Simulation summary

According to r2SCAN meta-GGA, BaSi4O9 [No. 188] has a shear elastic modulus of 82 GPa and an E-modulus of 207 GPa.